Computed values

crystal  symmetry  functional  remark  mixing enthalpy with respect to P21/c GeSSe and P21/c GeTeSe [meV per atom]
Ge2TeSSe2  P2_1, #4  PET-MAD-S 1.6+D3(BJ) (machine-learned potential)  doubtful: the cell and its end members may not have kept one structure  8.684
Ge4TeS3Se4  P1, #1  rev-vdW-DF2  doubtful: the cell and its end members may not have kept one structure  12.59